Computed values

MgTiF6 (space group Fm-3m) by SOGGA => volume 14.2 Å³ per atom